| Compound | Space group | Case | Functional | Result |
|---|---|---|---|---|
| Mg6NPSb2 | Fm-3m, #225 | - | DFT-PBEsol | compression modulus 67 GPa |
| Be3HgS3Se | R3m, #160 | - | BEEF-vdW | V/N 18 Å³/atom |
| Cd3GeN | Pm-3m | on the lattice of Mg3GeN | WC | calculated VBM–CBM gap 0.0 eV |
| AlAsGa2P2 | P3m1, #156 | biaxially strained by +2.4% in the (0001) plane | r2SCAN+D3(BJ) | calculated VBM–CBM gap 1.4 eV |